Q: What does r2SCAN give for AuBa<sub>6</sub>Hf<sub>2</sub>O<sub>18</sub>ScTi<sub>2</sub> (space group I4/mmm)?
A: The formation enthalpy is -3.12 eV/atom.

Task: estimate the r2SCAN+rVV10 result for GaSbSi (space group P3).
Answer: formation enthalpy -0.08 eV/atom

Task: estimate the r2SCAN+rVV10 result for In2BiSb (space group Cmmm).
Answer: formation enthalpy -0.04 eV/atom

Task: estimate the r2SCAN result for GeO<sub>6</sub>Zr<sub>2</sub> (space group P2<sub>1</sub>/c).
Answer: formation enthalpy -3.07 eV/atom